DFT results

Task: estimate the GGA-PBEsol result for HfTa4VC6 (space group P-3m1, no. 164).
Answer: lowest zone-center optical phonon frequency (negative if imaginary) 78.31 1/cm

Q: What does GGA-PBEsol give for ordered HgSe0.75Te0.25 (space group R-3m, no. 166)?
A: The formation energy per atom is -0.1 eV per atom.

Q: What does GGA-PBEsol give for Al3V2 (space group C2/m, no. 12) (-2% uniaxial strain parallel to [001])?
A: The V/N is 14 A^3/atom.

Q: What does r²SCAN give for LaLu3O6 (space group Pmn21) (+2% biaxial strain in the (100) plane)?
A: The low-frequency dielectric constant is 28.

Task: estimate the PET-MAD-S 1.6 (machine-learned potential) result for Ga2In2Ba (space group I4/mmm, no. 139) (+3.6% isotropic strain within the (110) plane).
Answer: V/N 27 A^3/atom

Task: estimate the GGA-PBEsol result for WVCN (space group P3m1, no. 156).
Answer: lowest zone-center optical phonon frequency (negative if imaginary) 249.4 1/cm

Task: estimate the PET-OMAD-S (machine-learned potential) result for ordered Sc0.6Al0.4N (space group I4/mmm, no. 139).
Answer: C44 180.7 GPa, Poisson's ratio (Hill) 0.185, aggregate compressional wave velocity V_P 10.14 km s⁻¹, polycrystalline transverse sound velocity 6.305 km s⁻¹ and θ_D^el 955.2 K

Task: estimate the r2SCAN+SOC result for IrRu (space group C2/m).
Answer: DOS near E_F (about ±0.4 eV) 0.936 states/eV per atom

Task: estimate the r²SCAN result for ZnSnP2 (space group P-4m2) (+0.8% biaxial strain in the (001) plane).
Answer: elastic strain energy 1.014 meV atom⁻¹ and average in-plane stress (tensile positive) 0.937 GPa

Task: estimate the GGA-PBEsol result for ordered Rb2Sn0.5Ge1.5SbBi (space group Cm, no. 8).
Answer: bulk modulus B 25 GPa

Q: What does HSE give for BiAl2SbTe4 (space group P2/m, no. 10) (2 GPa) (remark: without LO-TO splitting)?
A: The ω_max(Γ) is 263 1/cm.

Task: estimate the GGA-PBEsol result for HgSrCs2Cl6 (space group Fm-3m, no. 225) (remark: without LO-TO splitting).
Answer: ω_max(Γ) 280 1/cm

Task: estimate the HSE result for Ti5WC6 (space group P-6m2, no. 187) (fixed WMo5C6 cell).
Answer: DOS near E_F (about ±0.4 eV) 0.247 states/eV per atom

Task: estimate the MS1 result for AuLa2Si3 (space group P-6m2, no. 187).
Answer: calculated VBM–CBM gap 0.0 eV

Task: estimate the HISS+SOC result for MoTi3N4 (space group P-6m2, no. 187) (fixed W3MoN4 cell).
Answer: calculated VBM–CBM gap 0.0 eV

Task: estimate the WC result for Mn3Mo (space group Immm) (-2.4% biaxial strain in the (001) plane, other dimensions held).
Answer: magnetic moment 0.8 μB/atom